Crystal & Symmetry & Case & Theory & Remark & Result \\
\hline
4H-CSi & - & interstitial titanium, in its lowest form at each charge & DFT-HSE06 & the spin is unsure; not checked against measurements & relaxation volume in charge state 0 12.4 Å3; formation energy sensitivity to equibiaxial tensile strain in the (001) plane for the defect with charge 0, ∂E$_{form}$/∂ε -470 meV/%; dE_f/dε for uniaxial stress ∥ [100] (ε > 0 in tension, q = 0, min. over orientations) -240 meV/%; strain derivative of the defect formation energy for uniaxial stress along [100] (tensile strain positive), charge state 0, maximum over defect orientations -159 meV/% \\
W & Im-3m & interstitial Cl & DFT-r2SCAN & - & relaxation volume in a 216-site supercell 20.2 Å3; separation between the defect atom and its nearest W neighbour 2.15 Å; QTAIM charge of the Cl defect atom -1.09 e \\
monoclinic HfO$_{2}$ & - & defect pair of interstitial hydrogen and a vacancy on the hafnium sublattice, in its lowest form at each charge & DD-r2SCAN & not checked against measurements & charge-state -3 relaxation volume, Fermi level pinned to the valence band edge 8.7 Å3; relaxation volume in charge state -3 with the Fermi level at the conduction band minimum 5.0 Å3; change in formation energy per unit tensile biaxial strain in the (001) plane for charge state -3 with the Fermi level at the valence band maximum -153 meV/%; strain derivative of the defect formation energy under uniaxial tension along [100], charge state -3, Fermi level at the VBM -170 meV/% \\
wurtzite GaN & P63mc & interstitial Ir, in its lowest form at each charge & DFT-r2SCAN & not checked against measurements & charge-state +1 relaxation volume, Fermi level pinned to the valence band edge 22.7 Å3; relaxation volume in charge state +1 with the Fermi level at the conduction band minimum 28.4 Å3; change in formation energy per unit tensile biaxial strain in the (001) plane for charge state +1 with the Fermi level at the valence band maximum -381 meV/%; minimum ∂E$_{form}$/∂ε over orientations, uniaxial tension along [100] with lateral relaxation, charge state +1, Fermi level at E$_{v}$ -130 meV/%; formation energy change per unit tensile strain under [100] uniaxial stress, highest value over orientations, q = +1, E$_{F}$ at the valence band maximum -127 meV/% \\
diamond cubic Si & Fd-3m & As on Si's site, in its lowest form at each charge & DD-r2SCAN & - & charge-state +1 relaxation volume, Fermi level pinned to the valence band edge 2.3 Å3; relaxation volume in charge state +1 with the Fermi level at the conduction band minimum -0.5 Å3; change in formation energy per unit tensile biaxial strain in the (001) plane for charge state +1 with the Fermi level at the valence band maximum -18 meV/%; strain derivative of the defect formation energy under uniaxial tension along [110], charge state +1, Fermi level at the VBM -8 meV/% \\
β-Si3N4 & P63/m & Se on N's site, in its lowest form at each charge & DFT-r2SCAN & not checked against measurements & charge-state -3 relaxation volume, Fermi level pinned to the valence band edge 4.7 Å3; relaxation volume in charge state -3 with the Fermi level at the conduction band minimum -2.2 Å3; change in formation energy per unit tensile biaxial strain in the (001) plane for charge state -3 with the Fermi level at the valence band maximum 110 meV/%; minimum ∂E$_{form}$/∂ε over orientations, uniaxial tension along [100] with lateral relaxation, charge state -3, Fermi level at E$_{v}$ -12 meV/%; formation energy change per unit tensile strain under [100] uniaxial stress, highest value over orientations, q = -3, E$_{F}$ at the valence band maximum 73 meV/% \\
bixbyite In$_{2}$O$_{3}$ & - & defect pair of interstitial oxygen and titanium substituting for indium, in its lowest form at each charge & DFT-HSE06 & not checked against measurements & charge-state +1 relaxation volume, Fermi level pinned to the valence band edge -0.5 Å3; relaxation volume in charge state +1 with the Fermi level at the conduction band minimum 5.4 Å3; (dE_f/dε_∥)_min over orientations, (001) biaxial strain, tension positive, q = +1, E$_{F}$ = E$_{VBM}$ -16 meV/%; maximum dE_f/dε over defect orientations for biaxial tensile strain in the (001) plane, q = +1, E$_{F}$ at the VBM 33 meV/%; minimum ∂E$_{form}$/∂ε over orientations, uniaxial tension along [110] with lateral relaxation, charge state +1, Fermi level at E$_{v}$ -20 meV/%; formation energy change per unit tensile strain under [110] uniaxial stress, highest value over orientations, q = +1, E$_{F}$ at the valence band maximum 20 meV/% \\
wurtzite ZnO & P63mc & Na on Zn's site next to interstitial H, in its lowest form at each charge & DFT-r2SCAN & not checked against measurements & relaxation volume in charge state 0 9.0 Å3; formation energy sensitivity to equibiaxial tensile strain in the (001) plane for the defect with charge 0, ∂E$_{form}$/∂ε -85 meV/%; dE_f/dε for uniaxial stress ∥ [100] (ε > 0 in tension, q = 0, min. over orientations) -28 meV/%; strain derivative of the defect formation energy for uniaxial stress along [100] (tensile strain positive), charge state 0, maximum over defect orientations -20 meV/% \\
GaInO$_{4}$Zn & P2/m, no. 10 & defect pair of tin substituting for gallium and lithium substituting for zinc, with its cations ordered, in its lowest form at each charge & DD-r2SCAN & not checked against measurements & relaxation volume in charge state 0 5.1 Å3; formation energy sensitivity to equibiaxial tensile strain in the (001) plane for the defect with charge 0, ∂E$_{form}$/∂ε -52 meV/%; strain derivative of the defect formation energy under uniaxial tension along [100], charge state 0 -17 meV/% \\
hexagonal La2O3 & P-3m1 & N on O's site next to a vacancy of O, in the lowest form on its migration path & DFT-HSE06 & a rival form or path lies close; not checked against measurements & charge-state -1 relaxation volume, Fermi level pinned to the valence band edge 10.6 Å3; relaxation volume in charge state -1 with the Fermi level at the conduction band minimum 9.8 Å3 \\
zinc-blende SiGe & F-43m & interstitial B, an ordered alloy, in the lowest form on its migration path & DFT-PBEsol & a rival form or path lies close; not checked against measurements & charge-state +1 relaxation volume, Fermi level pinned to the valence band edge 14.8 Å3; relaxation volume in charge state +1 with the Fermi level at the conduction band minimum 11.7 Å3 \\
Al3Nb & I4/mmm & interstitial H, D022 structure & DFT-r2SCAN & - & relaxation volume in a 256-site supercell 2.1 Å3; separation between the defect atom and its nearest Nb neighbour 1.83 Å; QTAIM charge of the H defect atom -1.27 e \\